{"compound": "FeCo2Pd3", "space_group": "P4/mmm", "system": "neutral Fe vacancy, Fe-rich", "method": "DFT-r2SCAN", "formation enthalpy [eV]": 2.22}
{"compound": "PbHf2GeO8", "space_group": "I-42m", "method": "an optimally tuned hybrid (PBE-based, with a spin-orbit correction)", "excess of the minimum direct energy gap over E_g as predicted by the optimally tuned hybrid [eV]": 0.12}
{"compound": "RbCa2Au4", "space_group": "Immm", "method": "DFT-r2SCAN", "ΔE_f [eV atom⁻¹]": -0.62}
{"compound": "Cd2Zn2PSeSBr", "space_group": "P21", "method": "DFT-r2SCAN", "volume per atom [Å³ per atom]": 24.9}
{"compound": "Nb6RhIn", "space_group": "Pm-3", "method": "DFT-r2SCAN", "ΔE_f [eV atom⁻¹]": -0.17}
{"compound": "ZnTaAsO6", "space_group": "P312", "method": "DFT-r2SCAN", "calculated minimum direct energy gap [eV]": 2.79}
{"compound": "LuSc2P3(01-12) slab", "space_group": "P-3m1", "method": "DFT-r2SCAN", "WF [eV]": 4.30}
{"compound": "Mg3Zr4N7", "space_group": "C2/m", "system": "(401) surface", "method": "DFT-r2SCAN", "WF [eV]": 2.44}
{"compound": "Na2Ta3N4", "space_group": "P63/mmc", "method": "DFT-r2SCAN", "remark": "the magnetic order is undecided", "magnetization M [μ_B/atom]": 0.11}
{"compound": "Mg2TiB4", "space_group": "R-3m", "method": "DFT-r2SCAN", "ΔE_f [eV atom⁻¹]": -0.52}
{"compound": "Mg2Ni4Ir9Cu5(10-11) slab", "space_group": "R3m", "method": "DFT-r2SCAN", "surface formation energy [J/m²]": 1.91}
{"compound": "Y5Ge3C", "space_group": "P63/mcm", "system": "(11-22) surface", "method": "DFT-PBEsol", "WF [eV]": 3.31}
{"compound": "Cu2SiSeS2", "space_group": "Cmc21", "system": "H interstitial (H_i)", "method": "the study of a defect (r2SCAN, against HSE06's band edges)", "defect formation enthalpy at mid-gap E_F under the growth conditions most favourable to the defect [eV]": 1.51}
{"compound": "TiRe", "space_group": "Pm-3m", "method": "DFT-PBEsol", "crystal density [g/cm3]": 13.26, "formation energy ΔE_cp relative to the most competing phases [meV/atom]": 36, "total density of states (TDOS) at E_F [per eV per atom]": 0.67}
{"compound": "ordered Mg0.5Zn0.5Se(112) slab", "space_group": "P-4m2", "method": "DFT-r2SCAN", "VBM depth below vacuum [eV]": 6.23}
{"compound": "PdThSe2", "space_group": "P21/c", "method": "DFT-r2SCAN", "magnetization M [μ_B/atom]": 0.00}
{"compound": "K5Pd7Sc5Te19", "space_group": "P3m1", "method": "DFT-PBEsol", "crystal density [g/cm3]": 6.08, "formation energy ΔE_cp relative to the most competing phases [meV/atom]": 43, "total density of states (TDOS) at E_F [per eV per atom]": 0.31}
{"compound": "V4ZnSb2", "space_group": "I4/mcm", "method": "r2SCAN+rVV10", "modulus of elasticity in shear [GPa]": 65, "Young's modulus (Y) [GPa]": 157}
{"compound": "La2AlRhO6(100) slab", "space_group": "Pmc21", "method": "DFT-r2SCAN", "surface formation energy [J/m²]": 1.61}
{"compound": "Si2C", "space_group": "I-42d", "method": "DFT-HSE06", "calculated band gap E_g [eV]": 1.43}
{"compound": "cubic AlV2O4", "method": "DFT-r2SCAN", "modulus of elasticity in shear [GPa]": 92, "Young's modulus (Y) [GPa]": 241}
{"compound": "MgNi2O4", "space_group": "P4122", "method": "r2SCAN+U", "ΔE_f [eV atom⁻¹]": -1.56}
{"compound": "CdInO2(01-18) slab", "space_group": "R-3m", "method": "DFT-r2SCAN", "remark": "perhaps lowered by a distortion", "surface formation energy [J/m²]": 0.03}
{"compound": "ScTi6C3O6", "space_group": "P-31m", "method": "DFT-r2SCAN", "modulus of elasticity in shear [GPa]": 126, "Young's modulus (Y) [GPa]": 305}